When Sn₃Si₂Ge₂C₃ (space group Cm) is calculated with LDA (remark: doubtful), the mixing enthalpy with respect to Cm Sn₃Si₄C₃ and Cm Sn₃Ge₄C₃ is 18.24 meV per atom.